Simulation summary

r2SCAN run on Ta3SiC (#63) finished: volume = 14 Å³ per atom